GGA-PBEsol run on stannite copper cobalt tin selenide, +1.2% biaxial strain in the (110) plane finished: spin polarisation near the Fermi level = -38.20 %, largest spin moment on one atom = 1.789 μB, energy relative to the unstrained cell = 1.594 meV/atom, mean in-plane stress, positive in tension = 1.163 GPa
GGA-PBEsol run on rutile molybdenum dioxide finished: spin polarisation near the Fermi level = 31.42 %, largest spin moment on one atom = 1.658 μB